Simulation summary

With HSE06 hybrid DFT, we obtain for the (010) Cl1 O2 Sb1 Sr1 surface [P2₁/m] (6.2 Å thin film) an average nearest-neighbor distance of 2.229 Å, a film thickness (nucleus to nucleus) of 4.509 Å and a shortest interatomic distance of 1.911 Å.

With HSE03, we obtain for the (001) Ge1 Pt1 Sc1 surface [Pnma] (7.4 Å thin film) a calculated band-gap energy of 0.00 eV.

With PET-MAD-S 1.6 (machine-learned potential), we obtain for the neutral Si_Pd defect (11-fold site) in Pd5 Si1 Y1 [P4/mmm] (28 atoms per supercell, pure elements as reference) a formation energy E_f of 1.28 eV.

With HSE06 hybrid DFT, we obtain for the (100) Ni1 Si1 Ta1 surface [Pnma] (9.2 Å thin film) a WF of 4.89 eV.

With DFT-LDA, we obtain for Mg1 Ni2 Zr1 [Amm2] (remark: doubtful: it includes the strain energy of another functional's geometry) a ΔHf of -0.28 eV atom⁻¹.

With MS-B86bl, we obtain for the (110) surface of In2Ti2O7 [C2/m] (10.4 Å film) (remark: doubtful: it includes the strain energy of another functional's geometry) a surface energy γ of 0.78 J m-2.

With r2SCAN meta-GGA, we obtain for a neutral Ni vacancy (site 3 of 7) in CoPdNi14 [Amm2] (48-atom cell, from the pure elements) a formation energy E_f of 1.54 eV.

Calculations on La3 P1 S2 [C2/m] with PET-MAD-S 1.6 (machine-learned potential) yield a θD from elastic constants of 317.1 K.

With PET-OMat-S (machine-learned potential), we obtain for the (010) Cd1 S2 Se2 Zn3 surface [Cm] (4.0 Å thin film) a surface energy γ of 0.25 J m-2.

Calculations on the (110) cupric molybdate surface [Cmcm] (4.8 Å thin film) with HISS yield a valence band maximum below the vacuum level of 9.72 eV.

With r2SCAN+rVV10, we obtain for the Se_N defect (site 3 of 5) in C2 Hf3 N5 Nb4 [P1] (sublattice concentration 1/10) (remark: doubtful: the cells may differ in a second way, such as a distortion that only some of them made, so their differences needn't come from the stated change) an electronic density of states near the Fermi level (within about 0.4 eV) of 0.294 states/eV per atom.

Calculations on the (110) surface of Ta3Ru2Al [P4/mmm] (6.3 Å film) with HSE06 hybrid DFT yield an electronic density of states near the Fermi level (within about 0.2 eV) of 0.483 states/eV per atom.

With r2SCAN+SOC, we obtain for CdHg2ZnS4 [I-42m] (remark: doubtful: it includes the strain energy of another functional's geometry) a ΔHf of -0.57 eV atom⁻¹.

With r2SCAN meta-GGA, we obtain for the (11-20) Cl6 Li1 Rb1 Sn1 surface [P312] (6.5 Å thin film) a CBM depth below vacuum of 4.30 eV.

Calculations on As1 F5 K2 O1 [I4mm] with r2SCAN meta-GGA yield a G_Hill of 10.71 GPa, a VRH Young's modulus of 27.85 GPa, an elastic tensor component C11 of 41.16 GPa, an elastic tensor component C12 of 14.44 GPa, an elastic tensor component C13 of 16.03 GPa and an elastic tensor component C33 of 33.82 GPa.

Calculations on CdHg2Se3 [Cc] with PET-OMAD-S (machine-learned potential) yield a bulk modulus B of 50 GPa.

With r2SCAN meta-GGA, we obtain for the (10-10) Hf6 Sn2 Zn1 surface [P-62m] (6.6 Å thin film) a surface energy γ of 1.97 J m-2.

Calculations on Cu2 Sb2 Se5 [C2/m] with PBEsol+D3(BJ) yield a calculated band-gap energy of 0.00 eV.

Calculations on the (11-20) Cd5 S1 Te4 surface [R3m] (9.0 Å thin film) with Stillinger-Weber (force field) yield a surface energy γ of 0.59 J m-2.

Calculations on SrRuRhP2 [I-4m2] with PET-MAD-S 1.6 (machine-learned potential) (remark: without LO-TO splitting) yield a maximum zone-center phonon frequency (no LO-TO splitting) of 391 cm-1.

With DFT-LDA, we obtain for Al1 Ir7 [Fm-3m] an electronic density of states near the Fermi level (within about 0.4 eV) of 0.825 states/eV per atom.

Calculations on Fe1 Ge1 Mn2 N1 [I4/mcm] with DFT-LDA yield an electronic density of states near the Fermi level (within about 0.4 eV) of 1.064 states/eV per atom.

With r2SCAN+rVV10, we obtain for Co4 Mg6 Sc3 Y1 [Cm] a ΔHf of -0.06 eV atom⁻¹.

Calculations on Ga2 La1 Pd1 Pt1 [Cmme] with r2SCAN meta-GGA yield a unit cell dimension a of 6.018 Å, a unit-cell edge length b of 6.546 Å and a cell length c of 9.938 Å.

Calculations on the (110) surface of V2MoCr [P4/mmm] (4.2 Å film) with HSE06 hybrid DFT yield a WF of 4.63 eV.

Calculations on the (110) Au2 Ga1 Y3 surface [P4/mmm] (5.0 Å thin film) with r2SCAN meta-GGA yield an electronic density of states near the Fermi level (within about 0.2 eV) of 1.252 states/eV per atom.

With r2SCAN meta-GGA, we obtain for TiAl2 [C2/m] an electronic density of states near the Fermi level (within about 0.4 eV) of 0.439 states/eV per atom.

With vdW-DF-cx, we obtain for Sn3Ge2S2Se8 [P-3m1] an electronic density of states near the Fermi level (within about 0.4 eV) of 0.261 states/eV per atom.

Calculations on the (110) Ga1 Rh1 Ti1 V1 surface [F-43m] (6.5 Å thin film) with r2SCAN+D3(BJ)-ATM yield a calculated band-gap energy of 0.00 eV.

Calculations on the neutral V_Y defect (site 2 of 3) in N8 Y5 Zr3 [R-3m] (32-atom supercell) with r2SCAN+D3(BJ)-ATM yield an electronic density of states near the Fermi level (within about 0.4 eV) of 0.131 states/eV per atom.

Calculations on Ag3 In8 Zn1 [Pm-3m] with r2SCAN+D4 yield an electronic density of states near the Fermi level (within about 0.4 eV) of 0.364 states/eV per atom.

Calculations on Zr5TaRu8Ga2 [P2/m] with r2SCAN meta-GGA yield an avg. distance from Zr to its 8 NNs of 2.761 Å and an avg. distance from Ta to its 8 NNs of 2.711 Å.